Calculated properties

According to r2SCAN + SOC, CoNi2Rh intermetallic (space group #119) has a μ_orb of Rh (spins ∥ c) of 0.053 μB and a m_orb(Rh) for M ∥ a of 0.059 μB.
At the r2SCAN + SOC level, TiFeNi6 intermetallic (space group #123) shows a μ_orb of Fe (spins ∥ c) of 0.051 μB and a m_orb(Fe) for M ∥ a of 0.051 μB.
At the r2SCAN + SOC level, chromium manganese gallium nitride (CrMn6GaN2) (space group #123) shows a μ_orb of Cr (spins ∥ c) of -0.014 μB and a m_orb(Cr) for M ∥ a of -0.015 μB.
According to r2SCAN + SOC, CoNiCuAl intermetallic (space group #216) has an orbital magnetic moment of aluminum with spins along [1 −1 1] of -0.002 μB and an orbital magnetic moment of aluminum with spins along [110] of 0.001 μB.
At the r2SCAN + SOC level, TiNbFe2 intermetallic (space group #123) shows a μ_orb of Ti (spins ∥ c) of -0.018 μB, a μ_orb of Nb (spins ∥ c) of -0.017 μB, a μ_orb of Fe (spins ∥ c) of 0.037 μB, a m_orb(Ti) for M ∥ a of -0.022 μB and a m_orb(Fe) for M ∥ a of 0.037 μB.
According to r2SCAN + SOC, MnRh6Pt intermetallic (space group #123) has a μ_orb of Mn (spins ∥ c) of 0.017 μB and an orbital magnetic moment of manganese with spins along [110] of 0.016 μB.
According to r2SCAN + SOC, Hf4Co2In4Sn intermetallic (space group #10) has a Co orbital moment for magnetization along [0.72 0 1] of 0.065 μB and a Co orbital moment for magnetization along [1 0 −0.43] of 0.060 μB.
According to r2SCAN + SOC, ZrFe4Al8 intermetallic (space group #139) has a μ_orb of Zr (spins ∥ c) of -0.014 μB, a μ_orb of Fe (spins ∥ c) of 0.047 μB, a m_orb(Zr) for M ∥ a of -0.015 μB and a m_orb(Fe) for M ∥ a of 0.045 μB.
At the r2SCAN + SOC level, Fe2Co3Pt4 intermetallic (space group #12) shows an orbital magnetic moment of iron with spins along [3 0 −1] of 0.071 μB and a m_orb(Fe) for M ∥ b of 0.077 μB.
According to r2SCAN + SOC, lead gadolinium copper selenide (PbGdCuSe3) (space group #63) has a m_orb(Gd) for M ∥ b of 0.025 μB and a m_orb(Gd) for M ∥ a of 0.024 μB.
At the r2SCAN + SOC level, cobalt palladium germanide (Co2PdGe2) (space group #127) shows a m_orb(Co) for M ∥ a of 0.024 μB.
At the r2SCAN + SOC level, FeRh4Ga5 intermetallic (space group #123) shows a m_orb(Fe) for M ∥ a of 0.057 μB.
At the r2SCAN + SOC level, chromium hafnium sulfide (Cr2HfS4) (space group #12) shows a Cr orbital moment for magnetization along [0.90 0 1] of -0.017 μB, a Hf orbital moment for magnetization along [0.90 0 1] of -0.054 μB, a m_orb(Cr) for M ∥ b of -0.012 μB and a m_orb(Hf) for M ∥ b of -0.026 μB.
According to r2SCAN + SOC, YCoNiSi2 (space group I-4m2) has a μ_orb of Y (spins ∥ c) of 0.004 μB, a m_orb(Y) for M ∥ a of 0.005 μB and a m_orb(Co) for M ∥ a of 0.039 μB.
At the r2SCAN + SOC level, MnFe3 intermetallic (space group #139) shows a μ_orb of Mn (spins ∥ c) of 0.005 μB and a m_orb(Mn) for M ∥ a of 0.007 μB.
At the r2SCAN + SOC level, HfCoIr (space group Imma) shows a m_orb(Hf) for M ∥ b of -0.026 μB, a m_orb(Ir) for M ∥ b of 0.045 μB, a μ_orb of Hf (spins ∥ c) of -0.011 μB and a μ_orb of Ir (spins ∥ c) of 0.032 μB.
At the r2SCAN + SOC level, hafnium iron gallium germanide (Hf3FeGa3Ge2) (space group #189) shows a μ_orb of Hf (spins ∥ c) of -0.010 μB, a μ_orb of Fe (spins ∥ c) of 0.051 μB, an orbital magnetic moment of hafnium with spins along [120] of 0.007 μB and an orbital magnetic moment of iron with spins along [120] of 0.050 μB.
According to r2SCAN + SOC, FePd4Pt3 intermetallic (space group #59) has a μ_orb of Fe (spins ∥ c) of 0.070 μB and a m_orb(Fe) for M ∥ a of 0.066 μB.
At the r2SCAN + SOC level, Zr2FeGa8 intermetallic (space group #123) shows a μ_orb of Fe (spins ∥ c) of 0.050 μB and a m_orb(Fe) for M ∥ a of 0.052 μB.
According to r2SCAN + SOC, yttrium iron carbide (YFeC2) (space group #9) has an Y orbital moment for magnetization along [1 0 −0.30] of -0.002 μB, a Fe orbital moment for magnetization along [1 0 −0.30] of 0.030 μB and a m_orb(Y) for M ∥ b of -0.003 μB.
According to r2SCAN + SOC, CrMn4Al3 (space group P4/mmm) has a μ_orb of Cr (spins ∥ c) of -0.014 μB and a m_orb(Cr) for M ∥ a of -0.014 μB.
At the r2SCAN + SOC level, VNi14Pt (space group P4/mmm) shows a μ_orb of Pt (spins ∥ c) of 0.066 μB and an orbital magnetic moment of platinum with spins along [110] of 0.093 μB.
According to r2SCAN + SOC, SrLaFeO4 (space group I4mm) has a μ_orb of Fe (spins ∥ c) of 0.017 μB and an orbital magnetic moment of iron with spins along [110] of 0.017 μB.
According to r2SCAN + SOC, LaCo4Cu (space group P-6m2) has a μ_orb of La (spins ∥ c) of -0.016 μB and a m_orb(La) for M ∥ a of -0.023 μB.